First-principles data

At the hybrid DFT (HSE06) level, copper tantalum oxide (Cu3Ta7O19) (space group P63/m, no. 176) shows a calculated E_g (direct) of 2.64 eV.
At the HSE06+D3 level, LiBeAs (space group Pnma) shows a calculated E_g (direct) of 2.21 eV, a crystallographic density D_x of 3.92 g/cc and a formation energy with respect to competing phases of 5 meV/atom. Experimentally, LiBeAs (ZrSiS type, P4/nmm) has a density of 3.41 g/cm³ (single crystal).